We ran DFT-PBEsol on MnRh2Al [Fm-3m] and found that its DOS within ~0.4 eV of EF is 0.572 states/eV per atom, its spin polarization near the Fermi level is 79.19 %, its highest spin moment of any atom is 3.351 Bohr magnetons, its magnetocrystalline anisotropy energy E_MCA (positive favors an easy axis) is 0.000 meV per atom, its Ku is 0.000 MJ/m³ and its orbital magnetic moment μL of the most magnetic species is 0.029 Bohr magnetons.

We ran r2SCAN+SOC on Sn on the As site (site 1 of 2) in orthorhombic In₅N₂As₃ [Imm2, orthorhombic] (site fraction 1/9) and found that its DOS within ~0.4 eV of EF is 0.095 states/eV per atom.

When Au substituting for Ti in D022 TiAl3 [I4/mmm] (1 in 9) is calculated with DFT (LDA), the DOS within ~0.4 eV of EF is 0.460 states/eV per atom.

When fcc Fe [Fm-3m] is calculated with DFT-r2SCAN, the DOS within ~0.4 eV of EF is 0.865 states/eV per atom, the spin polarization near the Fermi level is -66.92 % and the highest spin moment of any atom is 2.930 Bohr magnetons. In the lab, it shows an ordered moment of 0.7 μB (γ (fcc), for Fe, approximate, metastable γ-Fe at low temperature).